First-principles data

## clean Cu(111), surface Cu atom (bonded to 9 Cu, and to O of the adsorbate; 0.1 Å above the adsorbate-free surface's top heavy atom; one of 2 alike) beside reacted SO2Cl2 (split into O2S (on Cu) and 2 × Cl (on Cu)), surface coverage 1.14 nm⁻²
r²SCAN on r²SCAN+rVV10 geometries results
remark: other products may be lower
ground-state partial charge on Cu from Bader analysis: 0.18 e
net Bader charge of the core-ionized copper atom, core-hole charge included: 0.68 e